- Ga2AlAsTe2S (Cm): HSE06 (remark: doubtful: it includes the strain energy of another functional's geometry) energy of mixing from Ga2AlAsTe3 and Ga2AlAsS3 in the Cm structure -15.64 meV/atom